[DFT (r2SCAN)] cubic Mg₃Rh₂Si [Fd3̄m, no. 227] (remark: metallic, and in good metals electrons carry most of the heat): bulk-to-shear modulus ratio = 1.95, speed of longitudinal sound waves = 6.01 km/s, shear wave velocity = 3.32 km/s, mean sound velocity v_m = 3.70 km/s, Debye characteristic temperature = 436 K, minimum lattice contribution to the thermal conductivity = 1.1 W/m-K
[DFT (r2SCAN)] tetragonal NbCoAl₂ [P4/mmm, no. 123] (remark: metallic, and in good metals electrons carry most of the heat): bulk-to-shear modulus ratio = 1.57, speed of longitudinal sound waves = 7.01 km/s, shear wave velocity = 4.12 km/s, mean sound velocity v_m = 4.56 km/s, Debye characteristic temperature = 564 K, minimum lattice contribution to the thermal conductivity = 1.5 W/m-K
[DFT (r2SCAN)] tetragonal PdAl₄Ge [I4₁/amd, no. 141] (remark: metallic, and in good metals electrons carry most of the heat): bulk-to-shear modulus ratio = 2.27, speed of longitudinal sound waves = 5.84 km/s, shear wave velocity = 3.07 km/s, mean sound velocity v_m = 3.44 km/s, Debye characteristic temperature = 392 K, minimum lattice contribution to the thermal conductivity = 0.98 W/m-K
[DFT (r2SCAN)] ScZrGa4 [Imm2] (remark: metallic, and in good metals electrons carry most of the heat): bulk-to-shear modulus ratio = 1.58, speed of longitudinal sound waves = 5.42 km/s, shear wave velocity = 3.17 km/s, mean sound velocity v_m = 3.52 km/s, Debye characteristic temperature = 404 K, minimum lattice contribution to the thermal conductivity = 0.97 W/m-K
[DFT (r2SCAN)] tetragonal Y₄MgIn₃ [I4/mmm, no. 139] (remark: metallic, and in good metals electrons carry most of the heat): bulk-to-shear modulus ratio = 2.02, speed of longitudinal sound waves = 4.13 km/s, shear wave velocity = 2.25 km/s, mean sound velocity v_m = 2.51 km/s, Debye characteristic temperature = 251 K, minimum lattice contribution to the thermal conductivity = 0.54 W/m-K
[DFT (r2SCAN)] trigonal Rb₂PtC₂ [P3̄m1, no. 164]: bulk-to-shear modulus ratio = 2.28, speed of longitudinal sound waves = 3.60 km/s, shear wave velocity = 1.89 km/s, mean sound velocity v_m = 2.12 km/s, Debye characteristic temperature = 212 K, minimum lattice contribution to the thermal conductivity = 0.46 W/m-K
[DFT (r2SCAN)] orthorhombic CaPtGe₂ [Cmcm, no. 63]: bulk-to-shear modulus ratio = 2.50, speed of longitudinal sound waves = 4.33 km/s, shear wave velocity = 2.21 km/s, mean sound velocity v_m = 2.48 km/s, Debye characteristic temperature = 274 K, minimum lattice contribution to the thermal conductivity = 0.67 W/m-K
[r2SCAN+rVV10] monoclinic BaSr₃Zr₄Se₁₂ [Pm, no. 6]: bulk-to-shear modulus ratio = 1.78, speed of longitudinal sound waves = 4.09 km/s, shear wave velocity = 2.32 km/s, mean sound velocity v_m = 2.58 km/s, Debye characteristic temperature = 259 K, minimum lattice contribution to the thermal conductivity = 0.55 W/m-K
[DFT (r2SCAN)] monoclinic Y₆ScAl₂ [C2/m, no. 12] (remark: metallic, and in good metals electrons carry most of the heat): bulk-to-shear modulus ratio = 1.83, speed of longitudinal sound waves = 4.53 km/s, shear wave velocity = 2.55 km/s, mean sound velocity v_m = 2.83 km/s, Debye characteristic temperature = 278 K, minimum lattice contribution to the thermal conductivity = 0.58 W/m-K
[r2SCAN+rVV10] C5H5BrN2 [P21/c]: bulk-to-shear modulus ratio = 2.63, speed of longitudinal sound waves = 2.99 km/s, shear wave velocity = 1.50 km/s, mean sound velocity v_m = 1.68 km/s, Debye characteristic temperature = 227 K, minimum lattice contribution to the thermal conductivity = 0.68 W/m-K
[DFT (r2SCAN)] monoclinic RuTeSe [P2₁/c, no. 14]: bulk-to-shear modulus ratio = 1.56, speed of longitudinal sound waves = 5.33 km/s, shear wave velocity = 3.13 km/s, mean sound velocity v_m = 3.47 km/s, Debye characteristic temperature = 377 K, minimum lattice contribution to the thermal conductivity = 0.86 W/m-K
[DFT (r2SCAN)] monoclinic Ca₇TaSi₂N₉ [P2₁/m, no. 11]: bulk-to-shear modulus ratio = 1.62, speed of longitudinal sound waves = 7.04 km/s, shear wave velocity = 4.10 km/s, mean sound velocity v_m = 4.54 km/s, Debye characteristic temperature = 561 K, minimum lattice contribution to the thermal conductivity = 1.5 W/m-K